DFT results

double perovskite MgO₆ReSr₂ by r2SCAN -> magnetisation μ_0M 0.095 T, spin polarisation P(E_F) 100 %